Computed values

thermal ALD of Ir on Ir(100) from Ir(EtCp)(chd), then CH3OH, doses: 10 Pa for 2 s then 100 Pa for 10 s, with 5 s purges, chd: 1,3-cyclohexadiene
functional: a mean-field microkinetic model on rev-vdW-DF2 (worse than guessing on published processes)
remark: this model missed its lab check; the model has no sink for the precursor's carbon, so any that stays limits growth; no growth of Ir, with solid C favoured; that may be false, as this functional puts deposition too far uphill
net areal density of Ir atoms added per cycle at 100 °C: 0.00 atoms/nm²
net areal density of Ir atoms added per cycle at 200 °C: 0.00 atoms/nm²
net areal density of Ir atoms added per cycle at 300 °C: 0.00 atoms/nm²
net areal density of Ir atoms added per cycle at 400 °C: 0.00 atoms/nm²